## bare Cu(111), surface Cu atom (bonded to 8 Cu, and to Al of the adsorbate; level with the adsorbate-free surface's top heavy atom; one of 3 alike) beside the adsorbed product of the step AlMe* → Al* + Me* (earlier: AlMe3 monomer dissociates at its bond to Me, then the fragment gives Me to the face), coverage 1.14 per nm²
RPBE ΔSCF on r2SCAN+rVV10 geometries results
remark: its lab check passed, but had no case like this; the product may have lower forms
EB(Cu 2p3/2) (EF = 0, calibrated to one experimental line): 932.71 eV
Cu 2p3/2 core-level shift with respect to the substrate line: -0.10 eV